Computed values

According to HSE06, the (100) surface of GeSc2Te4 [I-4m2] (14.6 Å film) has an ionization energy of 5.00 eV.

According to r²SCAN, the (100) surface of AlPS4 [I-4] (11.1 Å film) has an ionization energy of 6.76 eV.

According to LDA, the (100) surface of YSc4N5 [C2/m] (18.8 Å film) has an ionization energy of 3.84 eV.

At the PBE+D3(BJ) level, a sheet of GaS [P63mc] (3 layers) shows an ionization energy of 5.83 eV. Experiment gives GaS (P63/mmc) an ionisation energy of 6.5 eV.

According to HSE06@PBE, a (100) thin film of InGa₂P₂As (about 8 Å thick (on the ordered crystal's own axes), with Sb for the outermost As) has an ionization energy of 5.35 eV.

According to PBE, the (110) surface plane of Rb₂KScH₆ [Fm-3m] (13.0 Å film) has an ionization energy of 4.63 eV.

At the PBEsol level, the (100) surface plane of perovskite barium zirconium sulfide (3.5 Å film) shows an ionization energy of 4.79 eV.

At the PBE+D3(BJ) level, a two-dimensional structure of WSSe [Imm2] (1 layer) shows an ionization energy of 5.31 eV.

According to PBEsol, the (11-20) surface plane of AlBiO₃ [R-3] (5.0 Å film) has an ionization energy of 5.92 eV.

According to optB88-vdW, the (110) surface plane of Ca₃BN₃ [P4/mmm] (7.6 Å film) has an ionization energy of 2.78 eV.

At the optB86b-vdW level, a two-dimensional structure of 2H-tungsten ditelluride (1 layer) shows an ionization energy of 4.87 eV.

According to PBEsol, the (100) surface plane of Zn₅S₃SeTe [Imm2] (5.9 Å film) has an ionization energy of 5.11 eV.

According to PBE+D3(BJ), the (110) surface of antifluorite K2O [Fm-3m] (9.0 Å film) has an ionization energy of 2.47 eV.

According to LDA, the (010) surface of Ge5SSe2Te2 [Cm] (8.0 Å film) has an ionization energy of 4.93 eV.

According to PBE0@PBE, the (100) surface plane of Ba₂SnPbO₆ [I4/m] (5.9 Å film) has an ionization energy of 6.89 eV.

According to PBEsol, the (010) surface plane of Li₃Ga₂AlO₆ [C2/m] (4.3 Å film) has an ionization energy of 5.38 eV.